Computed values

crystal & space group & functional & remark & formation energy [eV per atom] \\
\hline
SnAlZn$_{3}$Pt$_{3}$ & Amm2 & LDA & doubtful: it includes the strain energy of another functional's geometry & -0.4 \\